- diffusion of the pair of substitutional Ge and a vacancy on Al sites in bulk CsCl-type IrAl: PBEsol (remark: not checked against measurements) migration energy barrier 2.55 eV